Calculated properties

Formula	Symmetry	Functional	Result
Cs₂CdZrSe₄	Fddd	DFT (r2SCAN)	total magnetic moment per atom 0.00 Bohr magnetons per atom
YBi2O3Cl3	Pmmn	r2SCAN+D4	static dielectric constant κ 22.8